{"formula": "ordered Al0.75In0.25P", "sg": "P-43m", "case": "(001) in-plane biaxial strain of +1%, no out-of-plane cell relaxation", "xc": "SevenNet-l3i5 (machine-learned potential)", "lowest optical phonon at the zone centre (negative if imaginary) [cm⁻¹]": 103.4}
{"formula": "ordered AlAs0.5P0.5", "sg": "R-3m", "xc": "MACE-MPA-0 (machine-learned potential)", "lowest optical phonon at the zone centre (negative if imaginary) [cm⁻¹]": 113.8}
{"formula": "sulfur (S)", "sg": "P3121", "xc": "rSCAN", "lowest optical phonon at the zone centre (negative if imaginary) [cm⁻¹]": 100.3}
{"formula": "B1 silver chloride", "case": "(001) in-plane biaxial strain of +1%, no out-of-plane cell relaxation", "xc": "LDA", "lowest optical phonon at the zone centre (negative if imaginary) [cm⁻¹]": 116.6, "mean electronic relative permittivity": 5.779, "long-wavelength refractive index (mean over directions)": 2.404, "birefringence (extraordinary less ordinary index)": 0.017, "experiment": "unstrained AgCl (NaCl type, Fm-3m): electronic permittivity 4.01; unstrained AgCl (cubic, Fm-3m): refractive index 2.0224 (at 1000 nm)"}
{"formula": "Ga2AlP3", "sg": "P3m1", "case": "+2.4% biaxial strain in the (0001) plane", "xc": "r²SCAN", "lowest optical phonon at the zone centre (negative if imaginary) [cm⁻¹]": 54.89}
{"formula": "Si5C3", "sg": "P-43m", "case": "-3% equibiaxial strain in (001)", "xc": "PET-OMat-S (machine-learned potential)", "lowest optical phonon at the zone centre (negative if imaginary) [cm⁻¹]": 249.3}
{"formula": "ordered Si0.5Ge0.5O2", "sg": "I41md", "case": "uniaxial strain ε = -1% along [001]", "xc": "PET-MAD-S 1.6 (machine-learned potential)", "lowest optical phonon at the zone centre (negative if imaginary) [cm⁻¹]": 196.0}
{"formula": "Bi4Te2Se", "sg": "R-3m", "xc": "GFN1-xTB (tight binding)", "lowest optical phonon at the zone centre (negative if imaginary) [cm⁻¹]": 33.31}
{"formula": "6H-barium titanate", "case": "uniaxial strain ε = -1% along [1-100]", "xc": "PET-MAD-S 1.6 (machine-learned potential)", "lowest optical phonon at the zone centre (negative if imaginary) [cm⁻¹]": -123.3}
{"formula": "MgZnSeTe", "sg": "Pmm2", "xc": "WC", "lowest optical phonon at the zone centre (negative if imaginary) [cm⁻¹]": 49.91}
{"formula": "TiHfCN", "sg": "P4/mmm", "case": "ε = +1.6% along [001], all other strain components zero", "xc": "r²SCAN", "lowest optical phonon at the zone centre (negative if imaginary) [cm⁻¹]": 213.2}
{"formula": "BeSc2P2Te", "sg": "P-6m2", "case": "same cell size and shape as BeSc2P2Se", "xc": "PET-OMat-S (machine-learned potential)", "lowest optical phonon at the zone centre (negative if imaginary) [cm⁻¹]": 55.21}
{"formula": "Hg2ZnTe3", "sg": "Imm2", "case": "+1.5% equibiaxial strain in (010)", "xc": "PET-OMAD-S+D3(BJ) (machine-learned potential)", "lowest optical phonon at the zone centre (negative if imaginary) [cm⁻¹]": 17.18}
{"formula": "MnFeNi2", "sg": "I-4m2", "xc": "MEAM (force field)", "lowest optical phonon at the zone centre (negative if imaginary) [cm⁻¹]": 183.5}
{"formula": "Mn3PtF8", "sg": "P-42m", "xc": "PET-OMat-S (machine-learned potential)", "lowest optical phonon at the zone centre (negative if imaginary) [cm⁻¹]": -146.4}
{"formula": "cubic potassium borohydride", "sg": "F-43m", "case": "uniaxial strain ε = +1% along [110]", "xc": "PBE", "lowest optical phonon at the zone centre (negative if imaginary) [cm⁻¹]": 157.7, "mean electronic relative permittivity": 2.291, "long-wavelength refractive index (mean over directions)": 1.514, "experiment": "unstrained KBH4 (cubic, F-43m): refractive index 1.494 (at 589 nm)"}